Crystal & Space group & System & Functional & Remark & Result \\
\hline
BaCrO4 & I41/amd & (100) surface plane, thickness t = 7.8 Å & r2SCAN & - & ionisation energy 7.13 eV \\
Ti4Ga2CN & P-3m1 & vanadium-on-Ti substitution (next to 3 C), substituted fraction x = 1/16 & PBEsol & - & average DOS within approximately ±0.4 eV of the Fermi level 0.402 states/eV per atom \\
Al2B4SbPAs4 & Cm & - & PBEsol & - & G_VRH 70.85 GPa; E_VRH 173.1 GPa; highest Γ-point phonon frequency of the simulation cell 650.1 1/cm; mixing enthalpy with respect to Imm2 AlB2PAs2 and Imm2 AlB2SbAs2 21.38 meV/atom; VRH Poisson's ratio 0.222; estimated Vickers hardness (empirical correlation) 10.70 GPa \\
YCu4Zn2 & I4/mmm & (101) surface plane, thickness t = 3.9 Å & r2SCAN+SOC & - & workfunction 4.48 eV \\
CaFeGe2O6 & C2/c & (001) surface, 10.4 Å film & HSE06 & doubtful: this k-mesh is coarse for a metal & ionisation energy 4.88 eV \\
Tl2ReCl6 & Fm-3m & O substituting for Cl, 1 in 24 & PBEsol & not the ground state & M_tot per cell 9 μ_B; maximum local spin moment 1.856 μ_B \\
Y3NiGa3Sn2 & P-62m & (10-10) surface plane, thickness t = 12.4 Å & HSE03 & - & average DOS within approximately ±0.2 eV of the Fermi level 0.409 states/eV per atom \\
Mg4SiGe3P2As6 & P1 & - & HSE06 & - & calculated electronic band gap 1.91 eV \\
Sr2Ca2Zn3 & R-3m & - & PET-OMat-S (machine-learned potential) & - & wavenumber of the lowest-lying optical phonon at the Brillouin zone centre (negative if imaginary) 63.30 1/cm \\
ordered Si2Se0.25S0.75 & Cm & - & HSE06 & - & calculated electronic band gap 0.67 eV \\
Ca2Mg3La & P4/mmm & - & HSE06 & - & average DOS within approximately ±0.4 eV of the Fermi level 0.812 states/eV per atom \\
Ti3Se4 & C2/m & - & PBEsol & - & average DOS within approximately ±0.2 eV of the Fermi level 0.834 states/eV per atom \\